Calculated properties

r2SCAN+rVV10 run on CdIn2GeN4 (space group I-42m) finished: net magnetic moment = 0.00 μB/atom
r2SCAN meta-GGA run on PtS (space group P42/m), (120) surface (remark: may be polar) finished: surface energy = 1.17 J/m2
r2SCAN meta-GGA run on AuCs2PO4 (space group Cc) finished: volume = 23.1 Å³/atom
r2SCAN meta-GGA run on NbCuCs2Te4 (space group Pca21) finished: formation energy = -0.83 eV/atom